First-principles data

Task: estimate the r²SCAN result for a Ga atom (neighbours O at 1.81, 1.82, 1.82 and 1.93 Å; nearest metal Ga at 2.87 Å; 3.09 Å from the defect) at an O vacancy with one H 2.2 Å away (charge 0; as H on metal; the missing O was bonded to 2 Ga and 1 Zn; the metals nearest to the vacant site are Ga at 1.8 Å, Ga at 2.0 Å, Zn at 2.4 Å, Ga at 3.1 Å and Ga at 3.1 Å) in amorphous Ga-Zn oxide (Ga:Zn = 5:1) (remark: not checked against measurements; a learned potential made the glass; this method's Ga and In couplings were 30 to 70% too small in two measured radicals; the isotropic part lacks core polarization; this form is never the stable one in HSE06).
Answer: isotropic ⁶⁹Ga hyperfine coupling -33.8 MHz, principal ⁶⁹Ga hyperfine value (smallest in size) -33.0 MHz, principal ⁶⁹Ga hyperfine value (middle in size) -33.6 MHz and principal ⁶⁹Ga hyperfine value (largest in size) -35.0 MHz

Q: What does HSE give for interstitial O near the SiO2/4H-SiC interfaces on both polar faces (0.7 Å into the amorphous SiO2 from interface 1, the Si face, (0001), of 4H-SiC against SiO2, bonded to 1 C + 1 Si at charge +2, bonded to 1 Si at charge -2) (remark: one site in one model; this method missed its lab check)?
A: The isotropic C-13 hyperfine coupling of the atom with the most spin (charge state +1) is 76.5 MHz.

Task: estimate the all-electron r2SCAN ΔSCF on r2SCAN+rVV10 geometries result for an N atom (bonded to 3 Si) of gaseous trisilylamine (SiH3(NSi2H6)) (isolated molecule).
Answer: core-level N 1s binding-energy shift (relative to N bonded to 3 H in gaseous NH3) -1.68 eV

Task: estimate the rev-vdW-DF2 result for the reaction Ir(MeCp)(cod)(g) + 9/2 CH3OH(g) → Ir(s) + 7 C2H4(g) + 9/2 HCHO(g) (cod: 1,5-cyclooctadiene) (remark: this method missed its lab check, putting depositions too far uphill).
Answer: electronic reaction energy 6.93 eV, reaction free energy with each gas at 1 bar (200 °C) 1.19 eV, reaction free energy with each gas at 1 bar (300 °C) 0.17 eV and reaction free energy with each gas at 1 bar (400 °C) -0.85 eV

Q: What does RPBE//r2SCAN+rVV10 give for the etch step (*Ge)2(*GeH)Si(OH) + H2O(g) + H2O(g) → (*Ge)(*GeH)Si(OH)2 + *GeH + H2O(g) (H2O breaking the Si-Ge back bond, with a second H2O as the proton's relay) on Si0.5Ge0.5(100), with OH on each dimer's Si and H on its Ge, on alternate sides of the row (at the Si that starts bonded to O at 1.66, Ge at 2.39, Ge at 2.39 and Ge at 2.46 Å, whose 2.39 Å bond breaks, 1.22 nm² cell) (remark: not checked against measurements; one random arrangement of the alloy)?
A: The co-adsorption energy of both molecules before reaction (negative if bound) is -0.57 eV, the reaction energy (from the separated reactants to the separated products) is 0.15 eV, the reaction energy (from the separated reactants to the separated products, at the best site found) is 0.05 eV, the reaction energy (from the separated reactants to the adsorbed products, before desorption) is 0.16 eV and the desorption energy of the gaseous product is -0.01 eV.

Task: estimate the LAK on r2SCAN geometries result for a Zn atom (bonded to 4 O and 1 H; to 4 O without the defect; 1.75 Å from the defect) at an O vacancy holding one H (charge -1; as H on metal; the missing O was bonded to 1 Ga and 2 Zn; nearest metals Zn at 1.6 Å, Ga at 1.7 Å, Zn at 2.1 Å, Zn at 3.2 Å and Ga at 3.3 Å) in amorphous In-Ga-Zn-O (In:Ga:Zn = 1:1:2) (remark: such values missed their lab check; a learned potential made the glass; it may ionize in a larger cell; metals trap two of the electrons, and in HSE06 such forms are almost never as stable as charge +1).
Answer: quadrupole coupling C_Q of ⁶⁷Zn -8.3 MHz

Q: What does transition-state theory on r2SCAN+rVV10 give for the reaction Ge-Ge + H2O → Ge-OH + H-Ge of one molecule with one Ge-Ge bond in amorphous GeSe (at one 2.47 Å bond picked as typical, with the attacked Ge bonded to 2 Se and 2 Ge, and the leaving Ge to 2 Se and 2 Ge at angles of 91°, 102° and 151° to the bond) (remark: not checked against measurements; a learned potential made the glass; no tunnelling or back reaction)?
A: The log10 of the prefactor in s⁻¹ (including the zero-point term, 900 °C) is 12.7.

Q: What does HSE give for Hf_Al–C_N in aluminum nitride (charge -1, spin 1/2, about Cs symmetry, nucleus: Al with 4 N at 1.90 to 1.94 Å, 2.95 Å from the atom with the most spin, mean of 2 alike) (remark: the isotropic part lacks core polarization)?
A: The isotropic ²⁷Al hyperfine coupling a is 17.9 MHz and the axial ²⁷Al hyperfine coupling b (A∥ = a + 2b) is 10.2 MHz.

Task: estimate the ωB97M-V//ωB97X-D3(BJ) result for the reactant complex of the gas-phase protolysis Sn(CH3O)2Cl2 + CH3OH → Sn(CH3O)3Cl + HCl (singlet) (remark: not checked against measurements).
Answer: enthalpy at 298 K relative to the separated reactants -57.9 kJ/mol

Q: What does PBE0-D3(BJ)//ωB97X-D3(BJ) give for the gas-phase dissociative ionization e⁻ + Y(vinyl)3 → Y(vinyl)2⁺ + C2H3 + 2 e⁻ (remark: not checked against measurements)?
A: The thermochemical threshold energy at 0 K is 8.66 eV.

Task: estimate the r²SCAN result for Sc_Si–Al_Si in 4H-silicon carbide in #186 (in its lowest form at each charge) (remark: not checked against measurements).
Answer: relaxation volume (charge -1, Fermi level at the valence band top) 12.7 Å³, relaxation volume (charge -1, Fermi level at the conduction band bottom) 12.4 Å³, slope of the formation energy with tensile biaxial strain in the (001) plane (charge -1, Fermi level at the valence band top) -363 meV/%, slope of the formation energy with tensile strain under uniaxial stress along [100] (charge -1, Fermi level at the valence band top, minimum over orientations) -151 meV/% and slope of the formation energy with tensile strain under uniaxial stress along [100] (charge -1, Fermi level at the valence band top, maximum over orientations) -142 meV/%

Q: What does r2SCAN+rVV10 give for barium and tantalum co-doped tetragonal-phase HfO2 (P42/nmc), at 6.25% and 12.5% of cation sites, respectively (stress-free, one quasi-random Hf26Ta4Ba2O64 cell) (remark: the tetragonal cell is distorted, and is tetragonal only on average)?
A: The mean Bader charge of Ta is 3.02 e, the mean Bader charge of Hf is 2.73 e, the mean Bader charge of Ba is 1.55 e and the mean Bader charge of O is -1.35 e.

Q: What does r²SCAN give for a Ga atom (bonded to 4 O; 3.49 Å from the defect) at an O vacancy (charge +2; the missing O was bonded to 1 In and 2 Ga; nearest metals Ga at 2.0 Å, In at 2.0 Å, Ga at 3.0 Å, Ga at 3.1 Å and Ga at 3.5 Å) in amorphous In-Ga-Zn oxide (In:Ga:Zn = 2:3:1) (remark: not checked against measurements; a learned potential made the glass; without the cell's charged background, about 0.2 eV higher per unit of positive charge; with the core hole its sign may differ)?
A: The initial-state Ga 1s binding-energy shift (relative to its element's mean in the defect-free film) is 0.17 eV and the initial-state Ga 1s binding-energy shift (relative to the same atom without the defect) is -0.16 eV.

Q: What does r2SCAN+rVV10//rev-vdW-DF2 give for the reaction MoO2Br2(g) + 3 SiCl4(g) + 8 H2(g) → MoSi2(s) + SiBr2(g) + 12 HCl(g) + 2 H2O(g) (remark: this method missed its lab check, putting depositions too far uphill)?
A: The electronic reaction energy is 8.65 eV, the reaction free energy with each gas at 1 bar (200 °C) is 6.38 eV, the reaction free energy with each gas at 1 bar (300 °C) is 5.83 eV and the reaction free energy with each gas at 1 bar (400 °C) is 5.30 eV.

Q: What does HSE06 on r2SCAN geometries give for an O atom (bonded to 2 In, 1 Ga and 1 Zn; 3.01 Å from the defect) at an O vacancy (charge +2; the missing O was bonded to 2 In and 2 Zn; nearest metals Zn at 2.1 Å, In at 2.3 Å, In at 2.3 Å, Zn at 2.4 Å and Zn at 3.5 Å) in amorphous In-Ga-Zn-O (In:Ga:Zn = 2:1:3) (remark: such values missed their lab check; a learned potential made the glass)?
A: The quadrupole coupling C_Q of ¹⁷O is -3.39 MHz.

Q: What does optB86b-vdW on r2SCAN geometries give for vacancy-assisted Be migration in cubic AlSc in #221 (on Al's site, paired with a vacancy of Al) (remark: the same calculation in r2SCAN missed its lab check; the whole cell distorts, so it may depend on the cell's size; an upper bound)?
A: The activation energy of diffusion at a fixed vacancy concentration is 2.54 eV.

Q: What does ωB97X-D3(BJ) give for the gas-phase reaction Mo(MeCp)(CO)(NO) + Si(OH)(CH3)(OSiH3)2 → MoH(OSi(CH3)(OSiH3)2)(MeCp)(CO)(NO) (second reactant: a molecular model of a silanol beside a methyl; surface modeled: a low-k organosilicate) (remark: the path may end in a higher isomer of the product)?
A: The Hirshfeld charge on the Mo in the product is 0.51 e.

Q: What does r²SCAN give for a freestanding (111) thin film (t = 1.85 nm) of tetragonal titanium aluminide in #123 (indices of the four-atom cell, 8 atomic layers) (remark: a lower magnetic state may have been missed; magnetic here, unlike the bulk, perhaps spuriously; functionals differ widely on its moments)?
A: The largest atomic magnetic moment is 1.13 μB, the lowest atomic magnetic moment (negative if opposed to the largest) is -0.70 μB and the net sum of the atomic magnetic moments (per 16-atom cell) is 1.82 μB.

Task: estimate the r²SCAN result for vacancy-assisted Na migration in cubic TiRu in #221 (on Ti's site, paired with a vacancy of Ti).
Answer: Bader charge of Na (in the lowest state) 0.72 e, magnetic moment of Na (in the lowest state) 0 μB, relaxation volume (in the lowest state) -4.6 Å³, shortest Na-Ru distance (in the lowest state) 2.72 Å and shortest Na-Ti distance (in the lowest state) 3.02 Å

Task: estimate the B3LYP-D4/C-PCM with no outer waters result for the monocation [Zr(C2H3O2)(OH)2(H2O)5]⁺ in water solution (dodecahedral, singlet, ligand bound by 1 carboxyl O; ligand, in any protonation state: acetate).
Answer: O-H bond length of the most positive H 0.972 Å, zero-point energy 526.9 kJ/mol and coordination number of Zr 8

Q: What does ωB97M-V//ωB97X-D3(BJ) (ωB97X-V for some structures) give for the gas-phase ligand exchange WF6 + Ga(CH3)3 → W(CH3)F5 + Ga(CH3)2F (remark: not checked against measurements)?
A: The activation enthalpy at 298 K (from separated reactants, singlet path) is 51.5 kJ/mol.

Q: What does HSE06 on r2SCAN geometries give for an In atom (bonded to 6 O at 2.14 to 2.19 Å) in am-In2O3 (defect-free, quenched sample 7) (remark: such values missed their lab check, which had only other elements; a learned potential made the glass)?
A: The quadrupole coupling C_Q of ¹¹⁵In is 92 MHz.

Q: What does r²SCAN give for Bi_V in hexagonal vanadium nitride in #187 (remark: not checked against measurements)?
A: The solution energy (against bulk Bi and bulk V) is 9.87 eV.

Task: estimate the harmonic transition-state theory on optB88-vdW//rev-vdW-DF2 result for the elementary step AlH2(CH2CHCH2)* + * → AlH2* + CH2CHCH2* on Al-terminated NiAl(100) (remark: the same calculation in rev-vdW-DF2 missed its lab check on barriers; the saddle has no imaginary mode on a rigid slab; the barrier may be too low, as DFT didn't follow the whole path).
Answer: log10 of the forward rate constant in s⁻¹ (200 °C) 10.7, log10 of the forward rate constant in s⁻¹ (300 °C) 11.1, log10 of the forward rate constant in s⁻¹ (400 °C) 11.4, log10 of the backward rate constant in s⁻¹ (300 °C, per site at unit coverages) 5.8 and log10 of the reaction probability per collision from the gas (300 °C) 0.0